| Compound | Space group | System | Functional | Surface energy [J/m²] |
|---|---|---|---|---|
| ScMgB4 (10-13) | P6/mmm, no. 191 | - | DFT (r2SCAN) | 2.34 |
| Y2BiGaO5 | P-6m2 | (10-12) surface | DFT (r2SCAN) | 1.01 |